Calculated properties

Calculations on the 1L-BiOCl/Pt(111) interface with r²SCAN+rVV10 with HSE06 band edges (remark: this method failed a lab check: a barrier's change between two contacts, against spectra) yield a p-type Schottky barrier height of 2.98 eV.

With r2SCAN, we obtain for PaC (space group Fm-3m) a modulus of rigidity (G) of 85 GPa and a Young's modulus of elasticity of 220 GPa.

Calculations on monolayer Ca(OH)2 stacked on monolayer HgI2 with r²SCAN+rVV10 yield an interface binding energy of 8.83 meV/Å^2, an interlayer distance of 2.51 Å and an interlayer dipole step of -0.115 eV.

With r²SCAN+rVV10, we obtain for PdGe(101) (Pnma) grown on SrCuAs(11-20) (P6_3/mmc) a shortest distance across the interface of 2.32 Å and a dipole potential step across the interface of 1.35 eV.

Calculations on the Pr2O3(0001) (P-3m1)/AgBr(111) (Fm-3m) interface with r²SCAN+rVV10 with HSE06 band edges (remark: 4f levels left out) yield a valence band offset E_v(film) − E_v(substrate) of -1.08 eV and a conduction band offset E_c(film) − E_c(substrate) of 2.17 eV.

Calculations on YPt2(100) (Fd-3m) grown on AlInN2(010) (Pmc2_1) [wurtzite (10-10)] with r²SCAN+rVV10 (remark: this method failed a lab check: work of separation) yield a work of separation of 3.14 J m-2.

Calculations on Cu(100) (Fm-3m) grown on K3OI(100) (Pm-3m), coincidence cell 2 with r²SCAN+rVV10 yield a shortest distance across the interface of 1.95 Å and a dipole potential step across the interface of 3.43 eV.

Calculations on NiO(100) (Fm-3m) grown on GaAs(100) (F-43m) with r²SCAN+rVV10 yield a work of separation of 1.06 J m-2, a shortest distance across the interface of 1.95 Å and a dipole potential step across the interface of -0.788 eV.

Calculations on Al(100) (Fm-3m) grown on CdCN2(01-12) (R-3m) with r²SCAN+rVV10 yield a shortest distance across the interface of 1.89 Å and a dipole potential step across the interface of 0.869 eV.

Calculations on PbBrF(001) (P4/nmm) grown on BaSnO3(100) (Pm-3m) with r²SCAN+rVV10 yield a work of separation of 0.468 J m-2, a shortest distance across the interface of 2.94 Å and a dipole potential step across the interface of -0.947 eV.

With r²SCAN+rVV10 with HSE06 band edges, we obtain for the 1L-SnS/VS2 interface (remark: this method failed a lab check: a barrier's change between two contacts, against spectra) an n-type Schottky barrier height of 1.79 eV and a p-type Schottky barrier height of 0.349 eV.

Calculations on the 1L-SnS2/Mg(0001) interface with r²SCAN+rVV10 (remark: the sheet didn't stay whole) yield an unrelaxed interfacial cleavage energy of 9.09 J m-2, an interlayer distance of 0.535 Å, a contact work function of 3.87 eV and a vacuum-level shift ΔE_vac upon sheet adsorption of 0.587 eV.

Calculations on the 1L-HfS2/TiS2 interface with r²SCAN+rVV10 with HSE06 band edges (remark: this method failed a lab check: a barrier's change between two contacts, against spectra) yield an n-type Schottky barrier height of 0.935 eV and a p-type Schottky barrier height of 1.12 eV.

With r²SCAN+rVV10, we obtain for Fm-3m Ag(111) on P63/mmc GaS(0001) (remark: this method failed a lab check: work of separation) a work of separation of 0.492 J m-2.

Calculations on Ni2Si/InAs(100) with r2SCAN yield a specific interface energy γ_i of 1.36 J m-2.

Calculations on the Cd–HfO2 interface with r2SCAN (remark: a learned potential made the glass; this method failed a lab check: effective work function on HfO₂) yield an effective work function of 3.87 eV.